Simulation summary

When Te (tellurium) (Pm-3m, No. 221) ([110]–[001] shear strain: +3%) is calculated with DFT (PBE) (remark: doubtful: the differences between the cells may be largely numerical noise or rounding), the density of states within about 0.2 eV of the Fermi level is 0.597 states/eV per atom.
When S1 Ta1 Te1 (F-43m, No. 216) is calculated with DFT (PBE), the volume is 25 Å³/atom.